{"formula": "gaseous BMe2Ph", "case": "name: dimethyl(phenyl)borane", "xc": "ωB97M-V//ωB97X-D3(BJ)", "remark": "more diffuse functions might bind the anion more", "C 2p character of the excess-electron orbital in the relaxed anion [%]": 62, "B 2p character of the excess-electron orbital in the relaxed anion [%]": 26, "H 1s character of the excess-electron orbital in the relaxed anion [%]": 6, "proportion of the added electron's orbital lying outside the occupied shells of the free atoms at the optimized anion geometry [%]": 6, "root-mean-square (RMS) radius of the orbital occupied by the extra electron in the geometry-optimized anion [Å]": 2.4}